Computed values

crystal, case, method, remark, result
the reaction Al(CH3)I2* → AlI2* + CH3* on Al-terminated θ-CuAl2(001), -, rev-vdW-DF2, -, "d(Al–C) at the transition state for the bond being cleaved 2.59 Å; rigid-slab imaginary frequency at the first-order saddle point, given as a positive number 106 cm⁻¹; q_ads(TS), net Bader charge -0.73 e; ZPVE correction to the forward barrier height -0.02 eV"
reaction Al(C2H5)(Cp)* → Al(Cp)* + C2H5* on Al/Rh-terminated RhAl(110), -, rev-vdW-DF2, -, "d(Al–C) at the transition state for the bond being cleaved 2.49 Å; rigid-slab imaginary frequency at the first-order saddle point, given as a positive number 128 cm⁻¹; q_ads(TS), net Bader charge 0.30 e; ZPVE correction to the forward barrier height -0.01 eV"
reaction Al(CH3CH(CH2)CH3)3Cl* + TiCl3* → Al(CH3CH(CH2)CH3)2Cl* + Ti(CH3CH(CH2)CH3)Cl3* on Al-terminated γ-TiAl(110), -, rev-vdW-DF2, -, "d(Al–C) at the transition state for the bond being cleaved 3.03 Å; C···Ti distance in the TS geometry (bond making) 3.00 Å; rigid-slab imaginary frequency at the first-order saddle point, given as a positive number 73 cm⁻¹; q_ads(TS), net Bader charge -2.01 e; ZPVE correction to the forward barrier height 0.04 eV"
Al(CH3)3F + TaF4 → Al(CH3)2F + Ta(CH3)F4 reaction with all species adsorbed on Al-terminated Al3Ta(110), -, rev-vdW-DF2, "the saddle is only one stage's, and another may be higher; DFT didn't follow the whole path", "d(Al–C) at the transition state for the bond being cleaved 3.60 Å; C···Ta distance in the TS geometry (bond making) 2.22 Å; rigid-slab imaginary frequency at the first-order saddle point, given as a positive number 59 cm⁻¹; q_ads(TS), net Bader charge -2.28 e; ZPVE correction to the forward barrier height 0.06 eV"
reaction Al(CH3)3* → Al(CH3)2* + CH3* on Al/Ni-terminated NiAl(110) precovered with 2.4 acac per nm², "1.64 nm² cell, acac: acetylacetonate", rev-vdW-DF2, -, "d(Al–C) at the transition state for the bond being cleaved 2.78 Å; rigid-slab imaginary frequency at the first-order saddle point, given as a positive number 85 cm⁻¹; q_ads(TS), net Bader charge 0.04 e; ZPVE correction to the forward barrier height -0.03 eV"
elementary step Al(CH3)* + * → Al* + CH3* on CoAl(110) (Al/Co termination), -, rev-vdW-DF2, -, "d(Al–C) at the transition state for the bond being cleaved 2.38 Å; rigid-slab imaginary frequency at the first-order saddle point, given as a positive number 174 cm⁻¹; q_ads(TS), net Bader charge 0.43 e; ZPVE correction to the forward barrier height -0.05 eV"
reaction Al(EtCp)(CH3)2* → Al(EtCp)(CH3)* + CH3* on Al-terminated RuAl(100), -, rev-vdW-DF2, -, "d(Al–C) at the transition state for the bond being cleaved 3.56 Å; rigid-slab imaginary frequency at the first-order saddle point, given as a positive number 210 cm⁻¹; q_ads(TS), net Bader charge -0.53 e; ZPVE correction to the forward barrier height 0.02 eV"